PBEsol run on Ag₃LiCl₄ (Pm3̄m) finished: mass density = 4.976 g/cm^3, average nearest-neighbor distance = 2.701 Å, lattice parameter a = 5.402 Å, mean bond length at the Li site for 6-fold coordination = 2.701 Å, mean bond length at the Ag site for 6-fold coordination = 2.701 Å
PBE run on Ga₅AlNb₂ (Cmmm) finished: mass density = 7.282 g/cm^3, average nearest-neighbor distance = 2.702 Å, lattice parameter a = 5.415 Å, unit-cell edge length b = 8.732 Å, c = 5.415 Å, mean bond length at the Ga site for 12-fold coordination = 2.839 Å
PBEsol run on InAl (P4/mmm) finished: mass density = 5.552 g/cm^3, average nearest-neighbor distance = 3.017 Å, mean bond length at the In site for 12-fold coordination = 3.112 Å, mean bond length at the Al site for 12-fold coordination = 3.112 Å
PBE run on SnRbCsCl₆ (F4̄3m) finished: mass density = 3.099 g/cm^3, average nearest-neighbor distance = 2.754 Å, lattice parameter a = 10.56 Å, avg. NN distance (Cl) = 2.473 Å
PBEsol run on PbNi₂Hf₂Si (P4̄m2) finished: mass density = 11.34 g/cm^3, average nearest-neighbor distance = 2.543 Å, mean bond length at the Si site for 4-fold coordination = 2.496 Å, mean bond length at the Pb site for 4-fold coordination = 2.638 Å
PBEsol run on WNbV₂O₈ (Imm2) finished: mass density = 6.592 g/cm^3, average nearest-neighbor distance = 1.947 Å, lattice parameter a = 6.625 Å, unit-cell edge length b = 6.662 Å, c = 5.783 Å, mean bond length at the V site for 6-fold coordination = 1.975 Å
PBE run on Zr₃HfY₄O₁₄ (R3̄m) finished: mass density = 5.857 g/cm^3, average nearest-neighbor distance = 2.138 Å, lattice parameter a = 7.448 Å, c = 18.27 Å, mean bond length at the Hf site for 6-fold coordination = 2.073 Å, mean bond length at the Zr site for 6-fold coordination = 2.092 Å
PBEsol run on Ga4Al3InP8 (Pm) finished: mass density = 3.597 g/cm^3, average nearest-neighbor distance = 2.367 Å, lattice parameter a = 7.796 Å, unit-cell edge length b = 3.892 Å, c = 10.99 Å, angle β between the conventional lattice vectors a and c = 90.06 degrees
PBE run on Sn2SiGeO8 (Immm) finished: mass density = 6.040 g/cm^3, average nearest-neighbor distance = 1.881 Å, lattice parameter a = 6.068 Å, unit-cell edge length b = 6.433 Å, c = 6.566 Å, mean bond length at the Ge site for 6-fold coordination = 1.945 Å
PBE run on Sn₂PdNiZr₂ (P4̄m2) finished: mass density = 7.861 g/cm^3, average nearest-neighbor distance = 2.693 Å, mean bond length at the Ni site for 8-fold coordination = 2.685 Å, mean bond length at the Pd site for 8-fold coordination = 2.750 Å
PBE run on SnZn₂GeO₆ (Ima2) finished: mass density = 4.374 g/cm^3, average nearest-neighbor distance = 1.870 Å, lattice parameter a = 5.898 Å, unit-cell edge length b = 10.15 Å, c = 10.61 Å, mean bond length at the Ge site for 4-fold coordination = 1.769 Å
PBEsol run on BiPd₄Sr₂AsP₂ (Amm2) finished: mass density = 7.921 g/cm^3, average nearest-neighbor distance = 2.629 Å, lattice parameter a = 6.309 Å, unit-cell edge length b = 6.253 Å, c = 10.06 Å, mean bond length at the As site for 5-fold coordination = 2.531 Å
PBE run on Nb₂Ta₂NaK₃O₁₂ (P4̄m2) finished: mass density = 5.615 g/cm^3, average nearest-neighbor distance = 2.133 Å, lattice parameter a = 5.668 Å, c = 8.099 Å, mean bond length at the K site for 12-fold coordination = 2.850 Å, mean bond length at the Na site for 12-fold coordination = 2.827 Å
PBE run on CoAu3 (Pm-3m) (remark: not the ground state) finished: mass density = 16.21 g/cm^3, average nearest-neighbor distance = 2.866 Å, lattice parameter a = 4.053 Å, mean bond length at the Au site for 12-fold coordination = 2.866 Å, mean bond length at the Co site for 12-fold coordination = 2.866 Å
PBEsol run on BaSr2Zr2Nb2O12 (R3m) finished: mass density = 5.432 g/cm^3, average nearest-neighbor distance = 2.135 Å, lattice parameter a = 5.769 Å, c = 27.77 Å, mean bond length at the Sr site for 12-fold coordination = 2.841 Å, mean bond length at the Ba site for 12-fold coordination = 2.886 Å
PBE run on thiospinel CuTi2S4 (Fd-3m) finished: mass density = 3.800 g/cm^3, average nearest-neighbor distance = 2.311 Å, lattice parameter a = 10.02 Å, mean bond length at the Cu site for 4-fold coordination = 2.253 Å [observed: a = 9.99 Å (spinel)]
r2SCAN run on In4Al2N4AsP (Cm) finished: mass density = 5.432 g/cm^3, average nearest-neighbor distance = 2.089 Å, lattice parameter a = 13.24 Å, unit-cell edge length b = 3.694 Å, c = 8.759 Å, angle β between the conventional lattice vectors a and c = 105.5 degrees
PBE run on TaCo3Al2 (Pmma) finished: mass density = 8.906 g/cm^3, average nearest-neighbor distance = 2.544 Å, lattice parameter a = 5.861 Å, unit-cell edge length b = 2.982 Å, c = 8.785 Å, mean bond length at the Ta site for 8-fold coordination = 2.559 Å
PBE run on HfTiO4 (P2/c) finished: mass density = 6.215 g/cm^3, average nearest-neighbor distance = 1.962 Å, lattice parameter a = 5.502 Å, unit-cell edge length b = 5.512 Å, c = 5.799 Å, angle β between the conventional lattice vectors a and c = 118.1 degrees [observed: HfTiO4 (Pbcn): density 7.21 g/cm³]
PBE run on SrPt3O4 (Pm-3n) finished: mass density = 11.77 g/cm^3, average nearest-neighbor distance = 2.153 Å, lattice parameter a = 5.924 Å, mean bond length at the Sr site for 8-fold coordination = 2.565 Å
PBE run on AlAg₄Cu (Pm) finished: mass density = 8.788 g/cm^3, average nearest-neighbor distance = 2.755 Å, lattice parameter a = 4.833 Å, unit-cell edge length b = 2.952 Å, c = 6.927 Å, mean bond length at the Cu site for 12-fold coordination = 2.841 Å
PBEsol run on Zr₂HfSi₃N₈ (Pm) finished: mass density = 5.060 g/cm^3, average nearest-neighbor distance = 1.839 Å, lattice parameter a = 7.854 Å, unit-cell edge length b = 3.176 Å, c = 7.976 Å, angle β between the conventional lattice vectors a and c = 113.2 degrees
PBE run on InAlP₆O₁₈ (P1) finished: mass density = 3.023 g/cm^3, average nearest-neighbor distance = 1.559 Å, lattice parameter a = 6.540 Å, unit-cell edge length b = 7.435 Å, c = 8.397 Å, mean bond length at the In site for 6-fold coordination = 2.156 Å
PBE run on SiGe3N4O2 (P1) finished: mass density = 4.045 g/cm^3, average nearest-neighbor distance = 1.747 Å, lattice parameter a = 5.106 Å, unit-cell edge length b = 5.477 Å, c = 5.482 Å, mean bond length at the Si site for 4-fold coordination = 1.718 Å
PBEsol run on Ga₄InAs₂P₃ (P1) finished: mass density = 4.792 g/cm^3, average nearest-neighbor distance = 2.394 Å, lattice parameter a = 5.615 Å, unit-cell edge length b = 6.860 Å, c = 6.868 Å, mean bond length at the As site for 4-fold coordination = 2.469 Å
PBEsol run on InAlO3 (R32) finished: mass density = 5.951 g/cm^3, average nearest-neighbor distance = 1.973 Å, lattice parameter a = 5.192 Å, c = 13.61 Å, mean bond length at the Al site for 6-fold coordination = 1.954 Å
PBE run on Sr₄SeS₃ (Pm3̄m) finished: mass density = 3.799 g/cm^3, average nearest-neighbor distance = 3.062 Å, lattice parameter a = 6.125 Å, mean bond length at the S site for 6-fold coordination = 3.062 Å, mean bond length at the Se site for 6-fold coordination = 3.062 Å
r2SCAN run on LaScNb2O8 (I-4) finished: mass density = 5.506 g/cm^3, average nearest-neighbor distance = 1.954 Å, lattice parameter a = 5.216 Å, c = 11.04 Å, mean bond length at the Nb site for 4-fold coordination = 1.875 Å
r2SCAN run on Zr₂Zn₄SiGeN₈ (P1) finished: mass density = 5.581 g/cm^3, average nearest-neighbor distance = 1.893 Å, lattice parameter a = 5.247 Å, unit-cell edge length b = 5.715 Å, c = 6.516 Å, mean bond length at the Zr site for 4-fold coordination = 2.076 Å
LDA run on GeSc2Te3S (Imm2) finished: mass density = 5.391 g/cm^3, average nearest-neighbor distance = 2.711 Å, lattice parameter a = 5.587 Å, unit-cell edge length b = 5.624 Å, c = 11.32 Å, mean bond length at the Te site for 4-fold coordination = 2.815 Å
PBEsol run on ZrTa2Si9C12 (P31m) finished: mass density = 5.121 g/cm^3, average nearest-neighbor distance = 1.922 Å, lattice parameter a = 5.478 Å, c = 10.61 Å, mean bond length at the Ta site for 4-fold coordination = 2.056 Å, mean bond length at the Zr site for 4-fold coordination = 2.146 Å
PBE run on ZrHfGeSiO₈ (I4̄) finished: mass density = 6.654 g/cm^3, average nearest-neighbor distance = 1.800 Å, lattice parameter a = 4.837 Å, c = 10.63 Å, mean bond length at the Hf site for 8-fold coordination = 2.221 Å, mean bond length at the Zr site for 8-fold coordination = 2.219 Å